Calculated properties

DFT (r2SCAN) run on diamond-cubic germanium(1 1 1) surface, slab thickness 16.6 Å, H-passivated finished: calculated smallest direct gap = 0.453 eV